{"compound": "CaSeO3", "space_group": "P21/c", "system": "(010) plane strained biaxially by +1.5%, remaining dimensions unchanged", "method": "DFT-PBEsol", "computed band gap [eV]": 4.2}
{"compound": "WSn2S3Te2Se", "space_group": "Cm", "method": "DFT-HSE06", "computed band gap [eV]": 0.0}
{"compound": "ReWCr10", "space_group": "P-1", "method": "HISS", "computed band gap [eV]": 0.0}
{"compound": "CdHfN2", "space_group": "I41/amd", "method": "DFT (LDA)", "computed band gap [eV]": 0.7}
{"compound": "C4F12O5Sb2", "space_group": "C2/c", "method": "rev-vdW-DF2", "computed band gap [eV]": 4.2}
{"compound": "CaBiPO6", "space_group": "P312", "method": "DFT-r2SCAN", "computed band gap [eV]": 2.0}
{"compound": "In3Al2BP6", "space_group": "P3m1", "system": "under 4.5 GPa", "method": "DFT-HSE06", "computed band gap [eV]": 0.6}
{"compound": "Fe3Pd", "space_group": "Pmmn", "method": "DFT-HSE06", "computed band gap [eV]": 0.0}